Computed values

When Ca2Pt3Ga (R-3m) is calculated with r²SCAN, the average volume per atom is 18.5 Å³ per atom.
We ran r²SCAN on the (10-14) α-NaFeO2-type SrHfN2 surface (R-3m) and found that its surface energy is 0.81 J m-2.
We ran r²SCAN on Y4Ga2SiSb (Cmcm) and found that its modulus of rigidity is 47 GPa and its elastic modulus (E) is 115 GPa.
When RbIn2Te4 (C2/m) is calculated with r2SCAN+rVV10, the density is 5.28 g/cm3, the E_compound − E_competing phases is 47 meV atom⁻¹ and the cohesive energy per atom is 2.92 eV/atom.
We ran G0W0 with spin-orbit coupling on CdInGaGeN4 (I-4) and found that its calculated band gap is 1.72 eV.
When the (100) Sr8Bi8O19 surface (P2_1/m) (slab: large) is calculated with the study of adsorption in HSE06 (starting from r2SCAN's structures), the DFT-HSE06 adsorption energy of atomic hydrogen is 0.21 eV.
We ran r²SCAN on AgSnF6 (P-1) and found that its magnetic moment per atom is 0.00 Bohr magnetons per atom.
When GeSi6N4 (P2_1) is calculated with r²SCAN, the modulus of rigidity is 88 GPa and the elastic modulus (E) is 216 GPa.
When Co3Ga4 (Amm2) is calculated with r²SCAN, the magnetic moment per atom is 0.00 Bohr magnetons per atom.
We ran r2SCAN+D4 on LuTe3 (lutetium tritelluride) (P2_1) and found that its average volume per atom is 33.9 Å³ per atom.
We ran r²SCAN on TiMo2Al (Fm-3m) and found that its formation energy from the elements is 0.03 eV/atom.
We ran r2SCAN+rVV10 on LaAsS (P2_1/m) and found that its magnetic moment per atom is 0.00 Bohr magnetons per atom.
We ran r²SCAN on the (101) YHf2WRe5 surface (C222_1) and found that its surface energy is 2.92 J m-2.
We ran r²SCAN on Mg6HfO8 (Fm-3m) and found that its magnetic moment per atom is 0.00 Bohr magnetons per atom.
We ran r²SCAN on a neutral vacancy on the O sublattice in LaIrO3 (Pnma) and found that its total magnetic moment difference (cell with one vacancy minus perfect cell) is 0.00 μ_B.
When CuSnSi3As3 (Cm) is calculated with r²SCAN, the density is 4.56 g/cm3, the E_compound − E_competing phases is 168 meV atom⁻¹, the cohesive energy per atom is 3.65 eV/atom and the total density of states (TDOS) at EF is 0.03 per eV per atom.